Computed values

Q: What does DFT (PBEsol) give for Zn2SeS in Cm?
A: The mean Se–neighbor distance (4 nearest neighbors) is 2.424 Å and the mean S–neighbor distance (4 nearest neighbors) is 2.341 Å.

Q: What does DFT (PBEsol) give for the (010) surface of Zr3MoC4 in C2/m (8.1 Å film)?
A: The average nearest-neighbor distance is 2.142 Å, the geometric slab thickness excluding atomic radii is 6.519 Å and the shortest interatomic distance is 2.012 Å.